1. negatively charged NV center with a side-site germanium atom in diamond strained by (−1%, −1%, 0%) with 0.7% carbon-13 abundance: PBE (216 sites) and PyCCE nuclear memories per centre 0.223, Ramsey time T2* 2.52 µs, Hahn-echo time T2 1.37 ms
2. NV (charge state −1) in zinc-blende SiC with isotope fractions of 1.1% C-13 and 4.7% Si-29: PBE (216 sites) and PyCCE nuclear memories per centre 0.684, Ramsey time T2* 0.570 µs, Hahn-echo time T2 1.39 ms